DFT results

Q: What does revPBE give for a La1 Mn1 Si1(100) slab [P4/nmm] (10.0 Å film) (remark: doubtful: it includes the strain energy of another functional's geometry)?
A: The surface formation energy is 1.18 J m⁻².

Q: What does r2SCAN give for a neutral Ge antisite on the Si site in C1 Ge3 Si4 [P-42m] (under -3% of biaxial strain in the (001) plane, 32-atom cell)?
A: The density of states within about 0.4 eV of the Fermi energy is 0.071 states/eV per atom.

Q: What does PBEsol give for a (100) film of VO2 (about 11 Å thick)?
A: The density of states within about 0.2 eV of the Fermi energy is 0.470 states/eV per atom, the spin polarization ratio near the Fermi energy is 83.19 % and the maximum local spin moment is 1.263 μ_B.

Task: estimate the PBE result for substitutional Au on the Pt site (next to 4 Fe, 4 Ni and 4 Pt) in Fe2 Ni2 Pd1 Pt3 [Cmmm] (16.7% Au).
Answer: density of states within about 0.4 eV of the Fermi energy 0.954 states/eV per atom, spin polarization ratio near the Fermi energy -55.08 %, net spin magnetic moment per cell 18.49 μ_B and maximum local spin moment 3.207 μ_B

Task: estimate the PBE+D3(BJ) result for ZrS2 [P-3m1].
Answer: mean atomic volume 21.8 Å³/atom

Q: What does LDA give for a Bi1 Co1 Ti1(110) slab [F-43m] (4.2 Å film)?
A: The electron affinity is 4.32 eV.

Q: What does MACE-MPA-0 (machine-learned potential) give for Mg1 O6 Si2 Sn1 [C2/c]?
A: The formation energy per atom is -2.62 eV/atom.

Q: What does HSE06@PBE give for a neutral S-site vacancy in GeS2 (germanium disulfide) [I-42d] (24-atom cell)?
A: The computed widest band gap in the vicinity of the Fermi level is 2.540 eV and the computed ε(lowest unoccupied) − ε(highest occupied) is 2.540 eV.
When undoped GeS2 (amorphous) is measured, the optical gap is 3.15 eV.

Q: What does PBEsol give for substitutional B on the C site in C1 Ge3 [P-4m2] (1 in 8)?
A: The density of states within about 0.4 eV of the Fermi energy is 0.112 states/eV per atom.

Q: What does HSE03 give for a sheet of In5GaTe6?
A: The electron affinity is 3.78 eV.

Q: What does PBE give for Ge1 Sb2 Se2 Sn1 Te3 [Cm]?
A: The mean atomic volume is 31.7 Å³/atom.

Q: What does PBE give for a (110) slab of AlTaO4 (aluminum tantalate) [C2/m] (10.9 Å film)?
A: The ionisation energy is 6.97 eV.

Q: What does PBEsol give for a neutral O vacancy (site 1 of 2) in Cu4O3 [I41/amd] (28-atom cell, Cu-rich) (remark: doubtful: it includes the strain energy of another functional's geometry)?
A: The formation enthalpy is 1.30 eV.

Q: What does PBE give for Mg substituting for Zn in PdZnAl4 [I222] (under -1.2% of biaxial strain in the (100) plane, 1 in 4)?
A: The energy of substitution is 0.77 eV.

Q: What does PBEsol give for a (001) slab of EuS (europium sulfide) [Fm-3m] (5.7 Å film)?
A: The work function φ is 2.40 eV.
When EuS (cubic, Fm-3m) is measured, the work function is 3.3 eV.

Q: What does PBEsol give for Hf4 N5 Ti1 [I4/mmm]?
A: The minimum optical phonon frequency ω_min at the Γ point (imaginary modes negative) is 87.11 cm-1.